First-principles data

Calculations on the reaction NH* + O* → OH* + N* on Sc/Si-terminated ScSi(010) (axes c < a < b) with harmonic transition-state theory on RPBE//rev-vdW-DF2 yield a lg(k_rev/s⁻¹) at 300 °C, site-normalised, unit coverages of 12.2. Calculations on SiH4* → SiH3* + H* over Si-terminated NbSi2(10-12) in the presence of 7.8 CH3O per nm² (A = 1.53 nm²) with harmonic transition-state theory on RPBE//rev-vdW-DF2 (remark: the surface itself rearranges; the layer rearranges into a higher form than its reference, and a lower one may exist; no saddle was found on the path) yield a lg(k_rev/s⁻¹) at 300 °C, site-normalised, unit coverages of 9.4 and a log10 of the reactive sticking coefficient at 300 °C, neglecting site blocking by the layer of -15.4. Calculations on the dissociation of adsorbed ZnI into adsorbed Zn and I on Mo(110) with harmonic transition-state theory on rev-vdW-DF2 (remark: this method missed its lab check on barriers) yield a lg(k_rev/s⁻¹) at 300 °C, site-normalised, unit coverages of 10.1. With harmonic transition-state theory on optB88-vdW//rev-vdW-DF2, we obtain for the reaction Ir(MeCp)(cod)* → Ir(cyclo[C(CH2)CHCHCHCH])(cod)* + H* on Ir(111) (cod: 1,5-cyclooctadiene) (remark: the same calculation in rev-vdW-DF2 missed its lab check on barriers; an adsorbate's ring lies on the surface, and has nearly left its metal) a lg(k_rev/s⁻¹) at 300 °C, site-normalised, unit coverages of -15.1. Calculations on the reaction Al(EtCp)Cl* → AlCl* + (EtCp)* on Al-terminated NiAl(100) with harmonic transition-state theory on r2SCAN+rVV10//rev-vdW-DF2 (remark: the same calculation in rev-vdW-DF2 missed its lab check on barriers; the barrier may be far too high, as the path may not begin at the reactant's lowest pose; no saddle, as the path falls straight to the products) yield a lg(k_rev/s⁻¹) at 300 °C, site-normalised, unit coverages of -0.1. Calculations on the reaction AlH2(Cp)* → AlH(Cp)* + H* on Al-terminated Ni2Al3(10-11) with harmonic transition-state theory on optB88-vdW//rev-vdW-DF2 (remark: the same calculation in rev-vdW-DF2 missed its lab check on barriers) yield a lg(k_rev/s⁻¹) at 300 °C, site-normalised, unit coverages of 8.5 and a log10 of the reactive sticking coefficient at 300 °C of 0.0. With harmonic transition-state theory on rev-vdW-DF2, we obtain for the reaction Co(CH3C(O)CC(CH3)O)* → Co* + CH3C(O)CC(CH3)O* on Co/Si-terminated CoSi2(110) (remark: this method missed its lab check on barriers; the surface itself rearranges; the barrier may be too low, as DFT didn't follow the whole path) a lg(k_rev/s⁻¹) at 300 °C, site-normalised, unit coverages of 5.8. With harmonic transition-state theory on optB88-vdW//rev-vdW-DF2, we obtain for the bond-breaking step HCHO* → HCO* + hydrogen adatom on ruthenium (0001) with a preadsorbed CH2CHCHCH2 density of 2.0 nm⁻² (A = 1.02 nm²) (remark: the same calculation in rev-vdW-DF2 missed its lab check on clean surfaces' barriers; an adsorbed state may be short-lived) a lg(k_rev/s⁻¹) at 300 °C, site-normalised, unit coverages of 7.5.